Calculated properties

formula & system & functional & remark & result \\
\hline
a parallel bilayer of WS2 in AbA AbA stacking & at -2% biaxial strain, sites lettered from the bottom, anions in capitals & optB86b-vdW & not checked against measurements; sensitive to the choice of valence shells & total energy referenced to the AbA BcB-stacked structure 61.00 meV per unit cell; spacing of the atomic planes bounding the van der Waals gap 3.649 Å \\
Janus H-WSTe monolayer (S-W-Te, Te facing up) on a single MoSe2 layer in AbA CaC registry & stacking written from the bottom layer up, anion sites capitalized, lattice mismatch fully accommodated by strain & rev-vdW-DF2 & not checked against measurements; sensitive to the choice of valence shells & total energy referenced to the AbA BcB-stacked structure 7.30 meV per unit cell; spacing of the atomic planes bounding the van der Waals gap 3.072 Å \\
parallel bilayer of H-MoTe2 with its upper layer shifted 5/12 of the cell's long diagonal from AbA AbA stacking & at -2% biaxial strain, sites lettered from the bottom, anions in capitals, AbA BcB is at 1/3 & r²SCAN+rVV10 & not checked against measurements & total energy referenced to the AbA BcB-stacked structure 9.35 meV per unit cell; spacing of the atomic planes bounding the van der Waals gap 3.686 Å; potential step (top vacuum minus bottom vacuum) -27.1 mV \\
parallel bilayer of MoS2 with its upper layer shifted 1/6 of the cell's long diagonal from AbA AbA stacking & sites lettered from the bottom, anions in capitals, AbA BcB is at 1/3 & r²SCAN+rVV10 & not checked against measurements & total energy referenced to the AbA BcB-stacked structure 43.19 meV per unit cell; spacing of the atomic planes bounding the van der Waals gap 3.458 Å; potential step (top vacuum minus bottom vacuum) -8.7 mV \\
bilayer of WSSe (Se-W-S from the bottom) on MoSSe (Se-Mo-S from the bottom) with its upper layer shifted 5/6 of the cell's long diagonal from AbA AbA stacking & sites lettered from the bottom, anions in capitals, strained to a common lattice, AbA BcB is at 1/3 & r²SCAN+rVV10 & not checked against measurements & total energy referenced to the AbA BcB-stacked structure 39.60 meV per unit cell; spacing of the atomic planes bounding the van der Waals gap 3.529 Å; potential step (top vacuum minus bottom vacuum) -1361.8 mV \\
a bilayer of MoSSe (S-Mo-Se from the bottom) on MoSe2 in AbA AbA stacking & sites lettered from the bottom, anions in capitals, strained to a common lattice & r²SCAN+rVV10 & not checked against measurements & total energy referenced to the AbA BcB-stacked structure 76.25 meV per unit cell; spacing of the atomic planes bounding the van der Waals gap 3.785 Å; potential step (top vacuum minus bottom vacuum) 679.1 mV \\
a parallel bilayer of WSe2 midway between AbA BcB and AbA CaC stacking & sites lettered from the bottom, anions in capitals & DFT-LDA & not checked against measurements & total energy referenced to the AbA BcB-stacked structure 18.60 meV per unit cell; spacing of the atomic planes bounding the van der Waals gap 3.221 Å \\
bilayer MoSe2 (bottom)/WSSe (top, Se-W-S going up) with stacking sequence AbA CaC & stacking written from the bottom layer up, anion sites capitalized, lattice mismatch fully accommodated by strain & DFT-LDA & not checked against measurements & total energy referenced to the AbA BcB-stacked structure -2.44 meV per unit cell; spacing of the atomic planes bounding the van der Waals gap 3.083 Å; potential step (top vacuum minus bottom vacuum) -589.8 mV; interlayer shear mode frequency in the rigid-layer approximation 18.7 1/cm; rigid-layer breathing mode frequency 28.4 1/cm \\
bilayer of WSSe (Se-W-S from the bottom) on WSSe (S-W-Se from the bottom) with its upper layer shifted 5/12 of the cell's long diagonal from AbA AbA stacking & sites lettered from the bottom, anions in capitals, AbA BcB is at 1/3 & r²SCAN+rVV10 & not checked against measurements & total energy referenced to the AbA BcB-stacked structure 7.17 meV per unit cell; spacing of the atomic planes bounding the van der Waals gap 3.387 Å; potential step (top vacuum minus bottom vacuum) -22.7 mV \\
intermediate structure of parallel bilayer MoSe2 halfway between the AbA BcB and AbA CaC configurations & under -4% biaxial strain, stacking listed bottom to top, anions in uppercase & rev-vdW-DF2 & not checked against measurements; sensitive to the choice of valence shells & total energy referenced to the AbA BcB-stacked structure 14.15 meV per unit cell; spacing of the atomic planes bounding the van der Waals gap 3.342 Å \\
bilayer of WSSe (Se-W-S from the bottom) on WSe2 with its upper layer shifted 5/12 of the cell's long diagonal from AbA AbA stacking & sites lettered from the bottom, anions in capitals, strained to a common lattice, AbA BcB is at 1/3 & r²SCAN+rVV10 & not checked against measurements & total energy referenced to the AbA BcB-stacked structure 7.64 meV per unit cell; spacing of the atomic planes bounding the van der Waals gap 3.364 Å; potential step (top vacuum minus bottom vacuum) -728.4 mV \\